According to r²SCAN+rVV10, a shorted capacitor of wurtzite Al0.67Sc0.33N (0001) between N-ended TaN(111) electrodes (8 cation planes thick, ordered alloy with zigzag chains of the rarer cation, rock-salt TaN strained to fit the film, abrupt single-domain model, at the interface that the polarization points away from) (remark: not checked against measurements; the electrode is strained by up to 5.4%; an electrode reconstructed) has a number of contacts from film N to electrode Ta, normalized by interface area of 7.2 per nm², a minimum N(film)–Ta(electrode) interatomic distance d_min of 1.96 angstrom, a mean contact distance between the film's nitrogen and the electrode's tantalum atoms of 1.96 angstrom, a number of contacts from film Sc to electrode N, normalized by interface area of 3.6 per nm², a minimum Sc(film)–N(electrode) interatomic distance d_min of 2.49 angstrom and a mean contact distance between the film's scandium and the electrode's nitrogen atoms of 2.49 angstrom.